DFT (r2SCAN) predicts that MgZr3 in I4/mmm has a colour parameter L* of 81, an a* of -2, a b* coordinate in CIELAB colour space of 3 and a C* of 4.